Computed values

| crystal | symmetry | theory | result |
|---|---|---|---|
| La2Pt3CuAs4 | P-4m2 | DFT-r2SCAN | quadrupole coupling size (Cu) 0.497 MHz; highest NQR line (Cu) 0.248 MHz |
| La2ScPt3Al4 | P-4m2 | DFT-r2SCAN | quadrupole coupling size (Sc) 2.86 MHz; highest NQR line (Sc) 0.613 MHz |
| CaZnPBr | R-3m | r2SCAN+rVV10 | quadrupole coupling size (Br) 8.00 MHz; highest NQR line (Br) 4.00 MHz |
| NaBa3O2 | Cmcm | r2SCAN+rVV10 | quadrupole coupling size (O) 0.744 MHz; highest NQR line (O) 0.217 MHz |
| La2ZnMnO6 | P21/c | r2SCAN+U | quadrupole coupling size (Zn) 0.814 MHz; highest NQR line (Zn) 0.215 MHz; field gradient Vzz (Mn) -0.29 ×10²¹ V/m²; field gradient's asymmetry (Mn) 0.32; quadrupole coupling size (Mn) 2.32 MHz; highest NQR line (Mn) 0.682 MHz |
| RbGd2CuS4 | Cmcm | DFT-r2SCAN | quadrupole coupling size (Gd) 74.7 MHz; highest NQR line (Gd) 37.4 MHz; field gradient Vzz (Cu) -2.57 ×10²¹ V/m²; field gradient's asymmetry (Cu) 0.61; quadrupole coupling size (Cu) 13.7 MHz; highest NQR line (Cu) 7.24 MHz |
| CaZr(SO4)3 | R3c | DFT-r2SCAN | quadrupole coupling size (Zr) 4.54 MHz; highest NQR line (Zr) 1.36 MHz; field gradient Vzz (S) -3.97 ×10²¹ V/m²; field gradient's asymmetry (S) 0.45; quadrupole coupling size (S) 6.67 MHz; highest NQR line (S) 3.44 MHz |
| Sc2Mo2C3 | C2/m | DFT-r2SCAN | quadrupole coupling size (Mo) 6.02 MHz; highest NQR line (Mo) 1.77 MHz |
| CsHgSbTe3 | Cmc21 | r2SCAN+rVV10 | quadrupole coupling size (Sb) 36.0 MHz; highest NQR line (Sb) 10.6 MHz |
| NiPdCu3 | P-1 | DFT-r2SCAN | quadrupole coupling size (Pd) 31.0 MHz; highest NQR line (Pd) 9.21 MHz |
| SrLa2C | P-3m1 | DFT-r2SCAN | quadrupole coupling size (La) 25.9 MHz; highest NQR line (La) 5.54 MHz; field gradient Vzz (C) 0.26 ×10²¹ V/m²; field gradient's asymmetry (C) 0.00 |
| NaTi2(PO4)3 | R-3c | DFT-r2SCAN | quadrupole coupling size (Ti) 0.035 MHz; highest NQR line (Ti) 0.008 MHz; field gradient Vzz (P) 0.95 ×10²¹ V/m²; field gradient's asymmetry (P) 0.24 |
| Rb2HgBrCl3 | Immm | r2SCAN+rVV10 | quadrupole coupling size (Br) 222 MHz; highest NQR line (Br) 111 MHz |
| La2PdPtCu | P21/m | DFT-r2SCAN | quadrupole coupling size (Cu) 7.85 MHz; highest NQR line (Cu) 4.01 MHz |
| Gd2Sc2Si2C | I4/mmm | DFT-r2SCAN | quadrupole coupling size (Sc) 60.7 MHz; highest NQR line (Sc) 13.0 MHz; field gradient Vzz (Si) -0.77 ×10²¹ V/m²; field gradient's asymmetry (Si) 0.12; field gradient Vzz (C) 0.86 ×10²¹ V/m²; field gradient's asymmetry (C) 0.00 |
| BaPd2InGa | P4/nmm | DFT-r2SCAN | quadrupole coupling size (In) 43.7 MHz; highest NQR line (In) 7.28 MHz; field gradient Vzz (Ga) -2.90 ×10²¹ V/m²; field gradient's asymmetry (Ga) 0.00; quadrupole coupling size (Ga) 12.0 MHz; highest NQR line (Ga) 6.00 MHz |